Simulation summary

MgAg2Zn (space group Fm-3m), (110) surface, 4.5 Å film by r2SCAN => mean nearest-neighbour (NN) spacing 2.725 Å, distance between the top and bottom atomic planes of the slab 2.588 Å, closest atom–atom distance 2.695 Å
(110)-oriented L10 FeNi surface, 7.0 Å film by PBEsol+SOC => specific surface energy 2.8 J m⁻²
(11-20)-oriented KInSbH surface (space group R3m, #160), 9.1 Å film by HSE06 => IP 4.3 eV
LiScF4 (space group I41/a), (001) surface, 10.0 Å film by HSE06 => specific surface energy 0.4 J m⁻²